First-principles data

La$_3$Rh$_7$Au$_2$ (C2/m) / HLE17 / density of states within about 0.4 eV of the Fermi level 0.943 states/eV per atom
Ti2In3 (P4/m), Ta substituting for Ti, 1 in 12 / r2SCAN / density of states within about 0.4 eV of the Fermi level 0.572 states/eV per atom
La$_6$GeTe$_3$S$_2$ (C2/m), P-for-Te substitution (site 2 of 2), 1/9 substitution / PBEsol / density of states within about 0.4 eV of the Fermi level 0.464 states/eV per atom
Ni$_2$ZrGe$_2$ (P4/nmm), Ga-for-Ge substitution (5-fold site), 1/16 substitution / r²SCAN+SOC / density of states within about 0.4 eV of the Fermi level 0.511 states/eV per atom
Rh7Ga (Fm-3m), neutral Rh vacancy (next to 12 Rh), 32-atom cell / HSE06 / density of states within about 0.4 eV of the Fermi level 0.661 states/eV per atom
Zr$_5$Pb$_3$P (P6$_3$/mcm), Se-for-P substitution, 1/4 substitution / r2SCAN / density of states within about 0.4 eV of the Fermi level 0.498 states/eV per atom
Ba2Au4In3Sb (C222), Ga substituting for In (5-fold site), 1 in 9 / PBEsol / density of states within about 0.4 eV of the Fermi level 0.519 states/eV per atom
Cu5Si2S7 (P1), Cd substituting for Cu (site 3 of 3), 1 in 10 / vdW-DF2 / density of states within about 0.4 eV of the Fermi level 0.363 states/eV per atom
MoCr7 (R-3m), V substituting for Cr (site 3 of 3), 1 in 28 / LDA / density of states within about 0.4 eV of the Fermi level 0.813 states/eV per atom
RuCuAl$_3$ (I4mm), neutral Al antisite on the Ru site, 25-atom supercell / MS-B86bl / density of states within about 0.4 eV of the Fermi level 0.266 states/eV per atom
MgScIrPt (P4mm), Cd substituting for Mg, 1 in 8 / PBEsol / density of states within about 0.4 eV of the Fermi level 0.266 states/eV per atom
VPt4SSe9 (P3m1) / rMS-RPBEl / density of states within about 0.4 eV of the Fermi level 0.261 states/eV per atom / spin polarisation near the Fermi level 49.18 % / largest spin moment on one atom 1.619 μB